DFT results

MnPd₅Sb [P4/mmm]; r²SCAN; enthalpy of formation -0.4 eV/atom
BiInS [Pnma]; r2SCAN+rVV10; enthalpy of formation -0.5 eV/atom